Computed values

| formula | symmetry | case | method | remark | result |
|---|---|---|---|---|---|
| an O vacancy in amorphous In-Ga-Zn oxide (In:Ga:Zn = 1:1:2) | - | 162-atom sample no. 3, Fermi level at the conduction band minimum, against ½O2 | r2SCAN meta-GGA | a learned potential made the glass; not checked against measurements | E_form,min + E_mig (long-range), charge +2 3.32 eV |
| pair of neutral Rh and Sb atoms in vacuum | - | lowest-energy state found, with respect to the isolated atoms | scalar-relativistic MP2 | not checked against measurements | E_int at R = 1 Å 257.4 eV; E_int at R = 1.1 Å 167.4 eV; E_int at R = 1.2 Å 107.7 eV; E_int at R = 1.3 Å 68.11 eV; E_int at R = 1.4 Å 42.08 eV; E_int at R = 1.5 Å 24.80 eV |
| (101) face of alpha-cristobalite SiO2 with 2.4 O-bound trimethylsilyl groups and 2.4 OH groups per square nanometre | - | O atom (in C5H10O2; bonded to H and C; accepting an H bond from O) of reacted tBuCOOH (turned into C6H13O2 (with CH3 from the slab, on Si)), coverage 0.61 × 10¹⁴ cm⁻² | PBEsol ΔSCF on r2SCAN+rVV10 geometries | its lab check passed, but had no case like this; one of several forms of this termination; other products may be lower | O 1s core-electron binding energy (CEBE) from the adsorbate-free substrate's vacuum level on a scale anchored to one measured line 537.95 eV; ΔBE(O 1s) vs. the substrate peak 0.73 eV |
| barium-doped tetragonal ZrO2 (space group P42/nmc) with Ba on 3.12% of its cation sites and compensating vacancies on 1.56% of its O sites | - | epitaxial constraint: polar phase (001), biaxial strain 0%, orientation of lowest energy for this phase, 1 SQS, Zr31BaO63 | r2SCAN meta-GGA | not checked against measurements; the tetragonal cell is distorted, and is tetragonal only on average | ⟨ε∞⟩ 4.97 |
| α-AlF3(11-20) | - | reaction Al(CO)* + 3 F* → Al vacancy + AlF3(CO)(g) at a top Al atom (originally bonded to 5 F), 1.39 nm² cell | HSE06-D3(BJ)//r2SCAN+rVV10 | not checked against measurements | desorption energy of the volatile etch product 3.99 eV |
| wurtzite gallium nitride | - | P-vacancy pair (P_N–V_N), charge 0, spin 1/2, about Cs symmetry, nucleus: Ga with 3 N at 1.96 to 1.97 Å and 1 Ga at 2.65 Å, 3.2 Å from the atom with the most spin | HSE06 hybrid DFT | the isotropic part lacks core polarization | isotropic hf interaction constant a of ⁶⁹Ga 502 MHz; ⁶⁹Ga anisotropic hyperfine parameter b (A∥ = a + 2b) 27.6 MHz |
| PtAl2 | Fm-3m | fluorite-type structure, in tension along [100], other stresses relaxed | r2SCAN meta-GGA | past the first instability in r2SCAN | strain energy at 25% tensile strain 244.0 meV per atom; strain energy at 27.5% tensile strain 294.4 meV per atom; strain energy at 30% tensile strain 349.3 meV per atom; strain energy at 32.5% tensile strain 409.0 meV per atom; strain energy at 35% tensile strain 473.5 meV per atom; strain energy at 37.5% tensile strain 542.0 meV per atom |
| monoclinic ZrO2 | P21/c | In on Zr's site, in its lowest form at each charge | HSE06 hybrid DFT | not checked against measurements | relaxation volume at charge -1, Fermi level at the top of the valence band 2.8 Å³; ΔV_rel (q = -1, EF = EC) 3.4 Å³; change in formation energy per unit tensile biaxial strain in the (001) plane for charge state -1 with the Fermi level at the valence band maximum -74 meV/%; slope of defect formation energy vs. tensile strain, uniaxial stress along [100], charge -1, Fermi level at the valence band edge -47 meV/% |
| O vacancy near the interface of orthorhombic Hf0.5Zr0.5O2(100) on amorphous SiO2 | - | 1.8 Å into the orthorhombic Hf0.5Zr0.5O2 from interface 1, at a site bonded to 2 Hf + 1 Zr, Fermi level at the VBM of orthorhombic Hf0.5Zr0.5O2, against O2 molecules | r2SCAN meta-GGA | one site in one model; the defect moves or rebonds away from this site; not checked against measurements | formation energy of the +2 charge state -1.73 eV |
| monoclinic β-Ga2O3 (C2/m) with 1.11% of the O atoms replaced by H (6.3×10²⁰ cm⁻³) | - | ordered neutral dopants, 3 Ga neighbors (1 tetrahedral), undoped-host lattice (r2SCAN), site sym. m, w/o SOC | LAK on r2SCAN geometries | the same calculation in HSE06 missed its lab check; another form is close in energy, and other methods may prefer it | calculated band gap change of the undoped host at the same electron concentration in a jellium background -0.003 eV; shift of the absorption edge to higher energy in the dopant-free host with the same number of extra electrons in jellium 0.826 eV; m*_opt (undoped host + jellium, same electron concentration) 0.393 m_e; intraband plasma frequency of the pure host at equal electron doping with a homogeneous neutralizing background 1.49 eV |
| the gas-phase dissociation Hdmap⁺ → dmap + H⁺ | - | parent molecule: 1-dimethylamino-2-propanol, dmap: 1-dimethylamino-2-propoxyl radical | ωB97M-V//ωB97X-D3(BJ) | not checked against measurements | 0 K dissociation energy 10.36 eV |
| alpha-Al2O3 | R-3c | Mo on Al's site, charge +3, no free-carrier scattering, 1e20 defects/cm³ | HSE06 (partly with r2SCAN force constants) + T-matrix and Boltzmann transport | the same calculation in r2SCAN missed its lab check on dopants that give free carriers; the defect's scattering is probably a little low | average rate of phonon scattering by defects at 2 THz from bond-stiffness changes alone 1.6 ns⁻¹; average rate of phonon scattering by defects at 3 THz from bond-stiffness changes alone 9.9 ns⁻¹; average rate of phonon scattering by defects at 4 THz from bond-stiffness changes alone 44 ns⁻¹; average rate of phonon scattering by defects at 6 THz from bond-stiffness changes alone 230 ns⁻¹; average rate of phonon scattering by defects at 8 THz from bond-stiffness changes alone 210 ns⁻¹; average rate of phonon scattering by defects at 12 THz from bond-stiffness changes alone 190 ns⁻¹ |
| wurtzite zinc oxide | - | Zn monovacancy, charge -1, spin 1/2, about Cs symmetry, nucleus: Zn with 4 O at 1.96 to 1.99 Å, 3.55 Å from the atom with the most spin, mean of 2 alike | DD-PBE0 on HSE06 geometries | - | quadrupole coupling constant of ⁶⁷Zn 3.64 MHz; ∫(ρ↑ − ρ↓) dV over the atom's Voronoi cell -0.001 electrons |
| SiMe4 adsorbed on Ge(100)-(2×1), with one H on each dimer atom | - | adsorbed without dissociation, 0.78/nm² | r2SCAN+rVV10 | - | adsorbate charge state from Bader charge analysis (net charge, electron gain negative) -0.02 e; shift in the local vacuum level above the surface upon adsorption -0.05 eV |
| gaseous As(CF3)3 | - | name: tris(trifluoromethyl)arsine | binary-encounter-Bethe (BEB) theory on Hartree-Fock orbitals with an ωB97M-V threshold | not checked against measurements | total electron-impact ionization cross section Q_ion(12 eV) 0.0708 Å²; total electron-impact ionization cross section Q_ion(15 eV) 0.431 Å²; total electron-impact ionization cross section Q_ion(20 eV) 1.42 Å²; total electron-impact ionization cross section Q_ion(30 eV) 5.48 Å²; total electron-impact ionization cross section Q_ion(50 eV) 10.8 Å²; total electron-impact ionization cross section Q_ion(70 eV) 13.2 Å² |
| breakdown of CCC already adsorbed on Al/Ni-terminated NiAl(110) into C2* and adsorbed C | - | - | harmonic transition-state theory on optB88-vdW//rev-vdW-DF2 | the same calculation in rev-vdW-DF2 missed its lab check on barriers | log₁₀ of the forward rate constant kf (s⁻¹) at 200 °C 0.3; log₁₀ of the forward rate constant kf (s⁻¹) at 300 °C 2.5; log₁₀ of the forward rate constant kf (s⁻¹) at 400 °C 4.1; log10(k_rev/s⁻¹) at 300 °C, per site at unit coverages -1.2 |
| gas-phase reaction CuEt → Cu + Et | - | - | r2SCAN-D4//PBE0-D3(BJ) | - | bond dissociation energy at 298 K (as an enthalpy) 220.3 kJ mol⁻¹ |
| gas-phase dissociative ionization e⁻ + Ir(OMe)2 → Ir(OMe) + OCH3⁺ (rearranged) + 2 e⁻ | - | - | PBE0-D3(BJ)//ωB97X-D3(BJ) | not checked against measurements; a ground state's spin is unsure | reaction threshold energy from thermochemistry at 0 K 10.85 eV |
| gas-phase reaction RuO4 + Si(NH2)(OSiH3)3 → RuO3(NHSi(OSiH3)3)(OH) | - | second reactant: a molecular model of an amino group on oxide; surface modeled: silicon oxynitride | ωB97X-D3(BJ) | a species has a lower, rearranged form | Hirshfeld charge of the ruthenium atom in the product 1.01 e |
| defect complex of W_In and H near the interface of amorphous HfO2 on amorphous In3GaZn2O8 | - | d_int = 3.0 Å (in a-In3GaZn2O8, from interface #1) | HISS | one site in one model; one charge is only metastable; the glass itself may hold the carrier; the passivant doesn't stay bonded at the defect; the same calculation in HSE06 missed its lab check | +3/+2 CTL referenced to the VBM of amorphous In3GaZn2O8 3.30 eV |
| Si at the Σ5 (210)[001] symmetric tilt grain boundary in fcc Cu | - | substituting for Cu, 3.5 solute atoms per nm² | r2SCAN + Landauer transport | this method missed its lab check on pure metals' clean boundaries; the solute changed the boundary's structure; may not be converged | excess specific resistance relative to the clean boundary 0.227 fΩ m²; specific resistance (resistance × area) 0.368 fΩ m²; mean probability of electron backscattering at the interface 29.9 %; conductance per area from the Landauer formula 0.8115 ×10¹⁵ S/m² |
| rhodium silicide (RhSi) | No. 62 | Ge atom occupying a Si lattice site | r2SCAN meta-GGA | - | relaxation volume in a 192-site supercell 2.5 Å³; minimum interatomic distance between the defect atom and Rh 2.46 Å; Bader charge of the Ge defect atom 0.39 e |
| clean Mo(110) | - | MoCl5 adsorbed on a full inhibitor layer of HCOOH (bound by HCOOH → CHO2* + ½ H2; 7.2 per nm²), 1.54 nm² supercell, gas pressure 10 Pa | transition-state theory on r2SCAN+rVV10 | not checked against measurements; each molecule is taken to wait as the bound ion; the adsorbed precursor is ionized, so this holds only at about one per cell; with estimated vibrations | log10 of the equilibrium fractional coverage by the intact molecule at 400 °C, ignoring reactions -0.6 |
| GaN (wurtzite), Li content 4.17% and P content 4.17% of cation sites | - | relaxed lattice parameters and positions (zero stress), one Ga44Li2P2N48 SQS, no configurational averaging | r2SCAN+rVV10 | - | mean Ga charge state from Bader partitioning, positive for electron loss 1.67 e; mean Li charge state from Bader partitioning, positive for electron loss 0.87 e; mean P charge state from Bader partitioning, positive for electron loss 3.46 e; mean N charge state from Bader partitioning, positive for electron loss -1.71 e |